Q: What does scalar-relativistic r2SCAN give for the Ge–Au pair (neutral atoms, isolated) (lowest-energy state found, separate α and β spatial orbitals)?
A: The ⟨S²⟩ at 1.4 Å is 0.76, the ⟨S²⟩ at 1.5 Å is 0.76, the ⟨S²⟩ at 1.6 Å is 0.76, the ⟨S²⟩ at 1.8 Å is 0.76, the ⟨S²⟩ at 2 Å is 0.76 and the ⟨S²⟩ at 2.2 Å is 0.76.

Task: estimate the scalar-relativistic r2SCAN result for the Rb–Sn pair (neutral atoms, isolated) (lowest-energy state found, separate α and β spatial orbitals).
Answer: ⟨S²⟩ at 1.3 Å 0.76, ⟨S²⟩ at 1.4 Å 0.76, ⟨S²⟩ at 1.5 Å 0.76, ⟨S²⟩ at 1.6 Å 0.76, ⟨S²⟩ at 1.8 Å 0.76 and ⟨S²⟩ at 2 Å 0.76